DFT results

At the r²SCAN+rVV10 level, La(iPrCp)3 adsorbed on α-cristobalite SiO2(101) with 4.9 single silanols per nm² (associative (non-dissociative) adsorption at 0.61 nm⁻²) shows a min. d(La–O), adsorbate La to surface O of 2.68 Å, a largest Δr(La–C) upon adsorption of 0.138 Å and a largest change in carbon-carbon bond length on adsorption of 0.011 Å.